r2SCAN meta-GGA gives ZnSc6Se3S2 [C2/m] an ε″ (interband, 0.5 eV) of 28, an ε″ (interband, 0.75 eV) of 20, an ε″ (interband, 1 eV) of 23, an ε″ (interband, 1.25 eV) of 21, an ε″ (interband, 1.5 eV) of 16 and an ε″ (interband, 2 eV) of 9.2.
r2SCAN meta-GGA gives LaNb2Ru2 [I4/mmm] an ε″ (interband, 0.5 eV) of 44, an ε″ (interband, 0.75 eV) of 35, an ε″ (interband, 1 eV) of 25, an ε″ (interband, 1.25 eV) of 24, an ε″ (interband, 1.5 eV) of 25 and an ε″ (interband, 2 eV) of 23.
r2SCAN meta-GGA gives TaNb2Mo5 [I4/mmm] an ε″ (interband, 0.5 eV) of 29, an ε″ (interband, 0.75 eV) of 33, an ε″ (interband, 1 eV) of 32, an ε″ (interband, 1.25 eV) of 35, an ε″ (interband, 1.5 eV) of 34 and an ε″ (interband, 2 eV) of 22.
r2SCAN meta-GGA predicts that CuSc2SeS3 [R-3m] has an ε″ (interband, 3 eV) of 9.0 and an ε″ (interband, 5 eV) of 6.2.
r2SCAN meta-GGA predicts that HfPt8Cu2 [C2/m] has an ε″ (interband, 0.5 eV) of 109, an ε″ (interband, 0.75 eV) of 72, an ε″ (interband, 1 eV) of 62, an ε″ (interband, 1.25 eV) of 57, an ε″ (interband, 1.5 eV) of 46 and an ε″ (interband, 2 eV) of 25.
r2SCAN meta-GGA gives ScRhSi3 [Cmmm] an ε″ (interband, 3 eV) of 15 and an ε″ (interband, 5 eV) of 11.
r2SCAN meta-GGA predicts that Hf3Rh4Ge2Si2 [Immm] has an ε″ (interband, 0.5 eV) of 46, an ε″ (interband, 0.75 eV) of 25, an ε″ (interband, 1 eV) of 16, an ε″ (interband, 1.25 eV) of 19, an ε″ (interband, 1.5 eV) of 23 and an ε″ (interband, 2 eV) of 22.
r2SCAN meta-GGA predicts that TiIrSi [P-62m] has an ε″ (interband, 3 eV) of 18 and an ε″ (interband, 5 eV) of 9.6.
r2SCAN meta-GGA predicts that TaV2Mo6 [P-1] has an ε″ (interband, 0.5 eV) of 66, an ε″ (interband, 0.75 eV) of 40, an ε″ (interband, 1 eV) of 37, an ε″ (interband, 1.25 eV) of 38, an ε″ (interband, 1.5 eV) of 35 and an ε″ (interband, 2 eV) of 27.
r2SCAN meta-GGA gives MgCo2B2 [Fddd] an ε″ (interband, 0.5 eV) of 71, an ε″ (interband, 0.75 eV) of 20, an ε″ (interband, 1 eV) of 18, an ε″ (interband, 1.25 eV) of 30, an ε″ (interband, 1.5 eV) of 27 and an ε″ (interband, 2 eV) of 15.
r2SCAN meta-GGA predicts that FeCoGaSi [F-43m] has an ε″ (interband, 3 eV) of 9.8 and an ε″ (interband, 5 eV) of 7.5.
r2SCAN meta-GGA predicts that fcc praseodymium [Fm-3m] has an ε″ (interband, 0.5 eV) of 38, an ε″ (interband, 0.75 eV) of 51, an ε″ (interband, 1 eV) of 53, an ε″ (interband, 1.25 eV) of 44, an ε″ (interband, 1.5 eV) of 27 and an ε″ (interband, 2 eV) of 16.